Simulation summary

MgRu2Ge2 (#139), point defect Li_Mg, site fraction 1/5
functional: DFT-PBEsol
density of states within about 0.4 eV of the Fermi level: 0.477 states/eV per atom

MgLaY (#107), point defect In_Mg, site fraction 1/9
functional: DFT-PBEsol
density of states within about 0.4 eV of the Fermi level: 1.182 states/eV per atom

Ta2AlC MAX phase, point defect Hf_Ta, site fraction 1/16
functional: DFT-r2SCAN
density of states within about 0.4 eV of the Fermi level: 0.284 states/eV per atom

Ti3Pd5 (#123)
functional: DFT-PBEsol
density of states within about 0.4 eV of the Fermi level: 0.765 states/eV per atom

D022 NbAl3 (I4/mmm), Ni substituting for Al (site 1 of 2), 1 in 27
functional: DFT-r2SCAN
density of states within about 0.4 eV of the Fermi level: 0.338 states/eV per atom

Ni2AuIn (#123), point defect Ag_Au, site fraction 1/8
functional: WC
remark: doubtful: the average over energy may be far from the value at the Fermi level itself, and can even change the other way
density of states within about 0.4 eV of the Fermi level: 0.587 states/eV per atom

Ti6PdSb (#200)
functional: LAK
density of states within about 0.4 eV of the Fermi level: 1.014 states/eV per atom

Ta2W2Se5Te3 (#1), point defect V_Se (q = 0) (site 4 of 5), 24-site supercell
functional: optB88-vdW
density of states within about 0.4 eV of the Fermi level: 0.397 states/eV per atom

VSnS4 (#14), point defect S_V (q = 0), 24-site supercell
functional: DFT-r2SCAN
density of states within about 0.4 eV of the Fermi level: 0.306 states/eV per atom
spin polarisation near the Fermi level: 45.04 %
net spin moment of the cell: 3.152 μB
largest spin moment on one atom: 1.628 μB

MnPd5Si (#123), point defect V_Pd (q = 0) (11-fold site), 28-site supercell
functional: DFT-PBEsol
density of states within about 0.4 eV of the Fermi level: 0.399 states/eV per atom
spin polarisation near the Fermi level: 20.38 %
net spin moment of the cell: 16.26 μB
largest spin moment on one atom: 3.915 μB

Zr4V3N7 (R3m), Sc substituting for Zr (site 2 of 4), 8.33% Sc
functional: HISS
remark: doubtful: the cell isn't fully relaxed
density of states within about 0.4 eV of the Fermi level: 0.140 states/eV per atom

Ag7Cu (#2), point defect V_Ag (q = 0) (site 4 of 4), 24-site supercell
functional: DFT (LDA)
remark: doubtful: the k-mesh, or the interpolation on it, may be too coarse
density of states within about 0.4 eV of the Fermi level: 0.259 states/eV per atom

SrCaCo4GaB3 (#5)
functional: DFT-PBEsol
density of states within about 0.4 eV of the Fermi level: 0.342 states/eV per atom

GaAl2N2As (#156), point defect V_As (q = 0) (site 1 of 2), 48-site supercell
functional: DFT-r2SCAN
density of states within about 0.4 eV of the Fermi level: 0.124 states/eV per atom

eta-Fe5Si3, point defect Li_Fe (15-fold site), site fraction 1/20
functional: DFT-r2SCAN
density of states within about 0.4 eV of the Fermi level: 0.633 states/eV per atom
spin polarisation near the Fermi level: -57.13 %
net spin moment of the cell: 35.04 μB
largest spin moment on one atom: 2.380 μB

TiRh7 (Fm-3m), Zr substituting for Ti, 1 in 4
functional: DFT (LDA)
density of states within about 0.4 eV of the Fermi level: 1.017 states/eV per atom

LuCu6O8 (#225), point defect Ag_Cu, with 16.7% silver
functional: DFT-r2SCAN
density of states within about 0.4 eV of the Fermi level: 0.435 states/eV per atom

La3RhAg2In3 (#157), point defect V_Ag (q = 0), 27-site supercell
functional: DFT-r2SCAN
density of states within about 0.4 eV of the Fermi level: 0.849 states/eV per atom

Pd7CuP2 (Fmmm), Fe substituting for Pd (12-fold site), 1 in 21
functional: r²SCAN+rVV10
density of states within about 0.4 eV of the Fermi level: 0.492 states/eV per atom
spin polarisation near the Fermi level: -9.52 %
net spin moment of the cell: 3.412 μB
largest spin moment on one atom: 3.365 μB

Zr4C2SiSn (#187)
functional: vdW-DF3-opt2
density of states within about 0.4 eV of the Fermi level: 0.375 states/eV per atom

Hf7TiC8 (#123), point defect O_i (q = 0), 32-site supercell
functional: DFT-r2SCAN
remark: doubtful: the average over energy may be far from the value at the Fermi level itself, and can even change the other way
density of states within about 0.4 eV of the Fermi level: 0.115 states/eV per atom

Au4InSn2 (#55)
functional: r²SCAN+rVV10
remark: doubtful
density of states within about 0.4 eV of the Fermi level: 0.294 states/eV per atom

Sc4Sb3Se (#65)
functional: r²SCAN+SOC
density of states within about 0.4 eV of the Fermi level: 0.344 states/eV per atom

AuCu3 (P63/mmc), neutral Cu-on-Au antisite, 24-atom cell
functional: DFT (LDA)
remark: doubtful
density of states within about 0.4 eV of the Fermi level: 0.332 states/eV per atom